Simulation summary

interstitial Al at the Σ5 (310)[001] symmetric tilt grain boundary in rock-salt TiN, one solute atom per 0.57 nm² by r²SCAN (remark: not checked against measurements) -> segregation energy from an interstitial site in bulk TiN (negative if bound) (most stable site) -6.62 eV